ordered Mg2Si0.5Ge0.5 (No. 123)
functional: MACE-MPA-0+D3(BJ) (machine-learned potential)
atomic volume: 20.6 Å³ per atom